HSE06 on r²SCAN geometries predicts that 3C-SiC (F-43m) with Mn on 3.12% of the C sites (1.5×10²¹ cm⁻³) (periodic array of neutral dopants, at the undoped r2SCAN lattice, site symmetry m, no spin-orbit coupling) (remark: not checked against measurements; another form is close in energy, and other methods may prefer it) has a band center of the lowest minority-spin Mn d-derived CB state above the valence-band maximum of 3.99 eV, a lower band edge of the lowest minority-channel Mn d resonance in the conduction band with respect to the VBM of 3.85 eV, an E_top − E_VBM of the lowest minority-spin Mn d resonance in the conduction band of 4.14 eV, a filling of the lowest minority-spin Mn d level in the conduction band of 0.0 % and a localization on Mn of the lowest minority-spin Mn d level in the CB of 45 %.